Calculated properties

## RbBeP in Pnma, temperature: 300
r2SCAN+rVV10 results
lattice thermal conductivity along the c axis at 300 K (BTE, r2SCAN): 1.04 W m-1 K-1

## ReAlGe in I4mm, temperature: 300
r²SCAN results
lattice thermal conductivity along the c axis at 300 K (BTE, r2SCAN): 18.18 W m-1 K-1
lattice thermal conductivity enhancement on isotopic purification at 300 K (r2SCAN): 3.0 %